DFT results

Within r²SCAN+U, cubic Ra2NbMoO6 (Fm-3m, cubic) is found to have a distance to the next valence band of its spin of 0.40 eV.
Within r²SCAN+U, Y2ScVO6 (R3) is found to have a distance to the next valence band of its spin of 0.02 eV.
monoclinic NiCo(PO4)2 (P2_1/m, monoclinic) was studied in r²SCAN+U, where its distance to the next valence band of its spin equals 0.00 eV.
TaV2MoO6 (R3) was studied in r²SCAN+U, where its distance to the next valence band of its spin equals 0.12 eV.
tetragonal Sr2MnHfO6 (P4/mmm, tetragonal) was studied in r²SCAN+U, where its distance to the next valence band of its spin equals 0.01 eV.
trigonal TlCuTcF6 (P312, trigonal) was studied in r2SCAN meta-GGA, where its distance to the next valence band of its spin equals 0.00 eV and its distance to the valence top of the other spin equals 0.22 eV.
hexagonal EuSnSi3O9 (P-6c2, hexagonal) was studied in r2SCAN meta-GGA, where its distance to the next valence band of its spin equals 0.00 eV.
Within r2SCAN meta-GGA, Mn2RhS4 (P4122) is found to have a distance to the next valence band of its spin of 0.00 eV.
MnS2 (P-3m1) was studied in r²SCAN+rVV10, where its distance to the next valence band of its spin equals 0.00 eV.
triclinic VO(SO4) (P-1, triclinic) was studied in r²SCAN+U, where its distance to the next valence band of its spin equals 0.00 eV and its distance to the valence top of the other spin equals 1.09 eV.
monoclinic TlFeS2 (C2/m, monoclinic) was studied in r2SCAN meta-GGA, where its distance to the next valence band of its spin equals 0.06 eV.
Within r²SCAN+U, 4H-BaSrMn2O6 is found to have a distance to the next valence band of its spin of 0.16 eV.
β-Nb3Br8 was studied in r²SCAN+rVV10, where its distance to the next valence band of its spin equals 0.70 eV.
trigonal LaScIrO6 (P-31c, trigonal) was studied in r2SCAN meta-GGA, where its distance to the next valence band of its spin equals 0.04 eV.
orthorhombic BaPr2NiO5 (Immm, orthorhombic) was studied in r²SCAN+U, where its distance to the next valence band of its spin equals 0.19 eV.
rhombohedral NH4Fe(SO4)2 (R3, rhombohedral) was studied in r²SCAN+U+rVV10, where its distance to the next valence band of its spin equals 0.00 eV.